## CuAu3S2 (copper gold sulfide) (C2/m)
r²SCAN results
r2SCAN electronic dielectric constant: 11.16

## Li2BeO2 (lithium beryllium oxide) (I-42d)
r²SCAN results
r2SCAN electronic dielectric constant: 2.89

## MgBe2P2 (magnesium beryllium phosphide) (P-3m1)
r²SCAN results
r2SCAN electronic dielectric constant: 8.63

## rubidium chloroplatinate (Fm-3m)
r²SCAN results
r2SCAN electronic dielectric constant: 3.26